First-principles data

r²SCAN+rVV10 predicts that the etch step (*N)2Si(OH)2 + H2O(g) + H2O(g) → (*N)Si(OH)3 + *NH + H2O(g) (H2O breaking the Si-N back bond, with a second H2O as the proton's relay; once the site has reacted with 1 H2O) on amorphous Si3N4 with 4.3 NH2 and 4.3 NH per nm² (at the Si that starts bonded to O at 1.65, O at 1.66, N at 1.74 and N at 1.74 Å, whose 1.74 Å bond breaks, 1.16 nm² cell) (remark: not checked against measurements; a better way to the gas may need less; its edge-sharing tetrahedra may be unusually reactive; one patch of a glass that a learned potential made; one site of one small amorphous model; the surface is metastable, as it has a lower form) has an energy required to desorb the volatile reaction product of 0.39 eV.
HSE06-D3(BJ)//r²SCAN+rVV10 gives the etch step (*O)3Si(OSi(CH3)3) + HF(g) + HF(g) → (*O)2SiF(OSi(CH3)3) + *OH + HF(g) (HF breaking the Si-O back bond, with a second HF as the proton's relay) on amorphous SiO2 carrying 2.1 O-bound trimethylsilyl groups and 2.1 OH on each square nanometer (at the Si that starts bonded to O at 1.60, O at 1.60, O at 1.66 and O at 1.66 Å, whose 1.66 Å bond breaks, 1.45 nm² cell) (remark: not checked against measurements; a better way to the gas may need less; one patch of a glass that a learned potential made; one site of one small amorphous model; the reference surface relaxed to a lower form) an energy required to desorb the volatile reaction product of 0.51 eV.